With r2SCAN+rVV10, we obtain for the reaction Si-O + HF → Si-F + H-O of one molecule with one Si-O bond in amorphous phase of Zn₂SiO₄ (one representative site: d(Si–O) = 1.65 Å, attacked Si neighbors 4 O, leaving O neighbors 1 Si + 2 Zn, ∠Si–O–X = 117°, 134° from this bond) (remark: this method missed its lab check on reaction energies; a learned potential made the glass; other bonds change too; the search is unsure in glasses with a metal) a Δ_rG at 25 °C and gas partial pressures of 1 bar each of 0.40 eV, a Δ_rG at 400 °C and gas partial pressures of 1 bar each of 0.97 eV and a Δ_rG at 900 °C and gas partial pressures of 1 bar each of 1.71 eV.
Calculations on the reaction Si-C + CH3OH → Si-OCH3 + H-C of one molecule with one Si-C bond in hydrogenated a-SiCN containing 39 atom % H (Si₃₆N₂₂C₂₈H₅₄ supercell) (single site chosen for a low-energy transition state: bond length 1.96 Å, Si under attack with 1 N and 3 C neighbors, departing C with 1 H and 3 Si neighbors and angles to the bond of 102°, 111° and 121°) with r2SCAN+rVV10 (remark: this method missed its lab check on reaction energies; the glass is a bond-switching model) yield a Δ_rG at 25 °C and gas partial pressures of 1 bar each of -0.79 eV, a Δ_rG at 400 °C and gas partial pressures of 1 bar each of -0.08 eV and a Δ_rG at 900 °C and gas partial pressures of 1 bar each of 0.81 eV.
Calculations on the reaction Si-O + HBr → Si-Br + H-O of one molecule with one Si-O bond in phosphosilicate glass (P/Si molar ratio 0.125, simulated as Si₃₂P₄O₇₄) (one bond chosen as representative, 1.62 Å long, coordination 4 O at the attacked Si and 2 Si at the leaving O, angle at that O 148°) with r2SCAN+rVV10 (remark: this method missed its lab check on reaction energies; the glass is a bond-switching model) yield a Δ_rG at 25 °C and gas partial pressures of 1 bar each of 1.81 eV, a Δ_rG at 400 °C and gas partial pressures of 1 bar each of 2.39 eV and a Δ_rG at 900 °C and gas partial pressures of 1 bar each of 3.13 eV.
Calculations on the reaction Si-CH3 + NH3 → Si-NH2 + CH4 of one molecule with one Si-CH3 bond in organosilicate glass (SiCOH) with two methyl groups to three Si (modelled as Si27C18O45H54) (at one 1.84 Å bond picked as typical, with the attacked Si bonded to 3 O and 1 C, and the leaving C to 3 H and 1 Si at angles of 109°, 111° and 113° to the bond) with r2SCAN+rVV10 (remark: this method missed its lab check on reaction energies; the glass is a bond-switching model) yield a reaction free energy ΔG (T = 25 °C, p = 1 bar for each gas, byproduct desorbed into the gas) of -0.70 eV, a reaction free energy ΔG (T = 400 °C, p = 1 bar for each gas, byproduct desorbed into the gas) of -0.66 eV and a reaction free energy ΔG (T = 900 °C, p = 1 bar for each gas, byproduct desorbed into the gas) of -0.62 eV.
With r2SCAN+rVV10, we obtain for the reaction Hf-O + HF → Hf-F + H-O of one molecule with one Hf-O bond in amorphous phase of HfO₂ (a single typical 2.01 Å bond between the attacked Hf (bound to 5 O) and the leaving O (bound to 3 Hf, angles to the bond 104° and 137°)) (remark: this method missed its lab check on reaction energies; a learned potential made the glass; other bonds change too; the search is unsure in glasses with a metal; the molecule splits at another bond first; the attacked bond doesn't fully break) a Δ_rG at 25 °C and gas partial pressures of 1 bar each of 0.30 eV, a Δ_rG at 400 °C and gas partial pressures of 1 bar each of 0.90 eV and a Δ_rG at 900 °C and gas partial pressures of 1 bar each of 1.67 eV.
With r2SCAN+rVV10, we obtain for the reaction Si-O + H2O → Si-OH + H-O of one molecule with one Si-O bond in amorphous MgSiO3 (at one 1.71 Å bond picked for a low product, with the attacked Si bonded to 4 O, and the leaving O to 2 Si and 1 Mg at angles of 112° and 112° to the bond) (remark: this method missed its lab check on reaction energies; a learned potential made the glass; other bonds change too; the search is unsure in glasses with a metal; counted from a lower form of the glass) a Δ_rG at 25 °C and gas partial pressures of 1 bar each of -0.40 eV, a Δ_rG at 400 °C and gas partial pressures of 1 bar each of 0.25 eV and a Δ_rG at 900 °C and gas partial pressures of 1 bar each of 1.07 eV.
Calculations on the reaction Si-O + NH3 → Si-NH2 + H-O of one molecule with one Si-O bond in amorphous Si4O5N2 (at one 1.67 Å bond picked for a low transition state and for a low product, with the attacked Si bonded to 3 O and 1 N, and the leaving O to 2 Si at an angle of 91° to the bond) with r2SCAN+rVV10 (remark: this method missed its lab check on reaction energies; a learned potential made the glass; other bonds change too) yield a Δ_rG at 25 °C and gas partial pressures of 1 bar each of -0.05 eV, a Δ_rG at 400 °C and gas partial pressures of 1 bar each of 0.60 eV and a Δ_rG at 900 °C and gas partial pressures of 1 bar each of 1.42 eV.
With r2SCAN+rVV10, we obtain for the reaction Si-N + HBr → Si-Br + H-N of one molecule with one Si-N bond in amorphous phase of Si₂N₂O (one bond picked for low TS energy, r = 1.72 Å, attacked Si coordination: 1 O + 3 N, leaving N coordination: 3 Si (87°, 122° to the bond)) (remark: this method missed its lab check on reaction energies; a learned potential made the glass; the attacked bond doesn't fully break) a Δ_rG at 25 °C and gas partial pressures of 1 bar each of 0.99 eV, a Δ_rG at 400 °C and gas partial pressures of 1 bar each of 1.59 eV and a Δ_rG at 900 °C and gas partial pressures of 1 bar each of 2.37 eV.